DFT results

[GFN1-xTB (tight binding)] cubic ordered Si0.875Ge0.125 [No. 215]: ν_VRH = 0.269, hardness (Vickers, empirical estimate) = 6.752 GPa, longitudinal wave speed c_L in a polycrystal = 7.514 km/s, shear sound speed (polycrystalline) = 4.223 km/s, elastic-constant Debye temperature T_D = 497.1 K
[GGA-PBE] rhombohedral ordered MgSn0.5Ge0.5O3 [No. 146], uniaxial strain ε = -1% along [11-20] (remark: doubtful): direction-averaged hole mass m_h (harmonic mean) = 1.877 m_e
[SevenNet-0 (machine-learned potential)] YLuO3 [P-3m1]: bulk modulus B_0 = 154 GPa
[GGA-PBE] trigonal ordered GaP0.5Sb0.5 [No. 156], -2% (0001) biaxial strain: strain perpendicular to the (0001) plane = 0.744 %
[MACE-MPA-0 (machine-learned potential)] monoclinic ordered LiTa0.5Nb0.5N2 [No. 12]: heat of formation = -1.0 eV per atom
[MACE-MPA-0 (machine-learned potential)] trigonal Co2NI [No. 156] (remark: without LO-TO splitting): maximum zone-center phonon frequency (no LO-TO splitting) = 474 cm^-1
[r²SCAN] monoclinic PbCd5S2Se4 [No. 8], uniaxial strain ε = -0.75% along [010]: E_strained − E_unstrained = 0.252 meV/atom, uniaxial tensile stress (negative in compression) = -0.296 GPa
[RPBE] rock-salt LuS [Fm-3m]: density of states within about 0.2 eV of the Fermi energy = 0.439 states/eV per atom, average electron speed at the Fermi level = 8.773 10⁵ m/s
[DFT-LDA] MnC2N2S2, 2D slab: electron work function = 4.9 eV
[GGA-PBE] trigonal Al3AsSb2 [No. 156], uniaxial strain ε = -3% along [11-20]: mean transverse normal strain = 0.689 %
[PET-OMAD-S+D3(BJ) (machine-learned potential)] Cd3SSeTe [Cm], Cm order with 57% unlike pairs: heat of formation = -0.5 eV per atom
[DFT-LDA] AgSe [F-43m]: density of states within about 0.2 eV of the Fermi energy = 0.809 states/eV per atom, average electron speed at the Fermi level = 5.490 10⁵ m/s
[GGA-PBEsol] rutile GeO2 [P42/mnm]: bulk modulus B_0 = 230 GPa [experiment: bulk modulus 265 GPa (rutile)]
[GGA-PBE] beta-silicon nitride, -1.2% (0001) biaxial strain: computed lowest direct bandgap = 4.303 eV [experiment: unstrained Si3N4 (γ, spinel, Fd-3m): band gap 5.05 eV]
[PET-MAD-S 1.6 (machine-learned potential)] LuSbN2F2 [P-4m2] (remark: without LO-TO splitting): maximum zone-center phonon frequency (no LO-TO splitting) = 605 cm^-1
[GGA-PBEsol] KLaSn2O6 [P4/mmm], started as Cm: volume per atom = 13 Å^3/atom